First-principles data

With RPBE//rev-vdW-DF2, we obtain for the reaction HI* + O* → OH* + I* on Si/Ti-terminated Ti5Si3(0001) (remark: the program warned about an electronic state; an adsorbed atom has sunk below the surface; the barrier may be far too high, as the path may not begin at the reactant's lowest pose) an activation barrier from the separately adsorbed reactants of 0.29 eV.

With r2SCAN, we obtain for a freestanding 0.39-nm-thick (111)-oriented thin film of HfN (space group Fm-3m, No. 225) (3 atomic planes, both outermost planes Hf, [10-1] transport at 300 K, from projections onto atom-centered spheres) (remark: magnetic here, unlike the bulk, perhaps spuriously) a share of the ballistic conductance (layer 1 from the top, Hf) of 47.7 % and a share of the ballistic conductance (layer 2 from the top, N) of 4.7 %.

Calculations on the reaction C(CH3)3* → H* + CH2C(CH3)2(g) (β-hydride elimination; the group's β H atom goes to the Ga atom that bore the alkyl) at two bonded surface atoms (Ga-C(CH3)3 and bare As) on otherwise uncovered (110) surface of GaAs (1.35 nm² surface cell) with r²SCAN+rVV10 (remark: the surface rearranged as it relaxed) yield a zero-point correction to the reaction energy (to the separated products) of -0.18 eV.

With r2SCAN, we obtain for Nb diffusion along the bcc Mo Σ3[1-10](112) STGB (remark: this method missed its lab check) a migration barrier of the pair of substitutional Nb and a vacancy on Mo sites (along [1-10]) of 1.51 eV and a migration barrier of the pair of substitutional Nb and a vacancy on Mo sites (along [11-1]) of 1.43 eV.